Calculated properties

Compound  Space group  System  experiment  Theory  Result
tetragonal scheelite BiVO4  I41/a  -  a = 5.147, c = 11.722 Å (tetragonal scheelite type)  r2SCAN  lattice constant a 5.130 Å; lattice constant c 11.62 Å
ZrCuSiAs  #129  Ge(As), substitution level 1/8  -  r2SCAN  lattice constant a 3.660 Å; lattice constant c 9.638 Å; mean distance from the doped site to its 8 nearest neighbours 2.622 Å; change in volume per atom -0.274 %
Ti2PtNiSi2  Pmn21  Pd substituting for Pt, 1 in 4  -  r2SCAN  lattice constant a 3.713 Å; lattice constant b 6.239 Å; lattice constant c 7.198 Å; mean distance from the doped site to its 12 nearest neighbours 2.704 Å; change in volume per atom -0.076 %
Hg2AsI  R3m  -  -  LDA  lattice constant a 4.454 Å; lattice constant c 22.39 Å; density 7.812 g/cm³; mean distance to the nearest neighbour 2.650 Å; shortest distance between two atoms 2.515 Å
PtCoO2  R-3m  N substituting for O, 12.5% N  -  PBEsol  lattice constant a 2.797 Å; lattice constant c 17.79 Å; mean distance from the doped site to its 4 nearest neighbours 1.874 Å; change in volume per atom -0.434 %
wurtzite carborundum  -  P(C), (0001)-oriented, in-plane biaxial strain of -0.75%, 1 of 18 sites doped  -  PBEsol  lattice constant a 3.052 Å; lattice constant c 5.137 Å; mean distance from the doped site to its 4 nearest neighbours 2.150 Å; change in volume per atom 1.627 %
brucite-type H2CdO2  -  F(O), -1.6% biaxial strain in the (0001) plane (indexed on the ordered cell), 1 in 12  -  PBE+D3(BJ)  lattice constant a 3.497 Å; lattice constant c 4.760 Å; mean distance from the doped site to its nearest neighbour 1.591 Å; change in volume per atom 2.473 %
Nb4AlC3 MAX phase  -  -  a = 3.123, c = 24.109 Å (413 MAX phase)  PBE  lattice constant a 3.145 Å; lattice constant c 24.28 Å